[PBEsol+DMFT] Mg4CoPt3Sb4 (P-43m): maximum long-time d-shell magnetic moment in the paramagnetic phase = 0.267 Bohr magnetons, maximum instantaneous local moment of a d shell = 1.369 Bohr magnetons, quasiparticle mass renormalization = 1.218
[DFT-PBEsol] RbTaF6 (Fm-3m), +1% uniaxial strain along [001]: static dielectric constant = 3.7
[DFT-PBEsol] V8Pd (I4/mmm): mean atomic volume = 13.1 Å3/atom
[rSCAN] Cd3Zn3S2Te4 (P3m1), +1.12% shear strain between [1-100] and [0001]: calculated bandgap energy = 0.43 eV
[hybrid DFT (HSE06)] Ca3Ga2O6 (I4/mmm), at 6 GPa: calculated smallest valence-to-conduction band gap at the same k-point = 4.410 eV
[DFT-PBEsol] Hg2Y (No. 191) (remark: without LO-TO splitting): ω_max(Γ) = 136 1/cm
[DFT-PBEsol] MgAg2GeSe4 (I-4), +1.6% uniaxial strain along [100], other dimensions held: E_strained − E_unstrained = 1.326 meV/atom, applied uniaxial stress (σ > 0 for tension) = 1.046 GPa
[RS-DDH] Al2GaInN4 (No. 166), -1% equibiaxial strain in (0001): calculated smallest valence-to-conduction band gap at the same k-point = 4.051 eV